Calculated properties

crystal	space group	method	result
α-Cu₇PSe₆	-	r²SCAN	DOS effective mass m_d* of the conduction band 0.53 m_e; effective density of states at the conduction band edge at 300 K 9.6e+18 cm^-3; energy difference between the first and second conduction bands 0.39 eV; hole effective mass 2.5 m_e; hole DOS effective mass 4.7 m_e; effective valence band density of states (300 K) 2.5e+20 cm^-3
B2 AlSc	Pm3̄m, no. 221	r²SCAN	mean atomic volume 19 A^3/atom
C₇H₆ClN₃	P2₁/c, no. 14	r2SCAN+rVV10	DOS effective mass m_d* of the conduction band 2.8 m_e; effective density of states at the conduction band edge at 300 K 1.2e+20 cm^-3; energy difference between the first and second conduction bands 0.00 eV; hole effective mass 2.8 m_e; hole DOS effective mass 4.0 m_e; effective valence band density of states (300 K) 2e+20 cm^-3
Bi₄InLa₂	P4̄m2, no. 115	r2SCAN+rVV10	absolute value of eQV_zz/h at the indium nucleus 52.6 MHz; maximum indium nuclear quadrupole resonance (NQR) frequency 8.77 MHz
Ca2FePdO6	C2/m	r2SCAN+U	modulus of rigidity (G) 47.9 GPa; E 131 GPa; Poisson's coefficient ν 0.36; mass density 5.00 g/cm^3; bulk modulus (K) 156 GPa; universal anisotropy index A^U 1.1
Ta₄MnBa₃O₁₅	P4/mbm, no. 127	r2SCAN+U	Mn-projected spin moment magnitude from a calculation with spin-orbit coupling 2.54 μ_B
TiHfBa₂Se₆	R3̄m, no. 166	r2SCAN+rVV10	Ba 5d PDOS at E_F (states/eV/Ba atom) 0.004; Hf 5d PDOS at E_F (states/eV/Hf atom) 0.025; Ti 3d PDOS at E_F (states/eV/Ti atom) 0.060; Se 4p PDOS at E_F (states/eV/Se atom) 0.047
Cs2PtICl3	Amm2	r2SCAN+rVV10	E_above_hull 56 meV/atom; E_coh 3.37 eV per atom; mass density 4.37 g/cm^3; formation energy with SOC -1.491 eV per atom